First-principles data

## interstitial hydrogen in low-density amorphous InGaZnO4 (5.53 g/cm³), realization no. 4 of the 168-atom cell
r2SCAN + transition-state theory results
remark: a learned potential made the glass; the activation energy is too high, to judge by measurements; corrected for the glass's own relaxation
log10 of the defect's diffusivity in cm²/s (at 100 °C, Fermi level at the conduction band minimum, with trapping at charge -1): -19.5
log10 of the defect's diffusivity in cm²/s (at 200 °C, Fermi level at the conduction band minimum, with trapping at charge -1): -15.7
log10 of the defect's diffusivity in cm²/s (at 300 °C, Fermi level at the conduction band minimum, with trapping at charge -1): -13.3
log10 of the defect's diffusivity in cm²/s (at 400 °C, Fermi level at the conduction band minimum, with trapping at charge -1): -11.5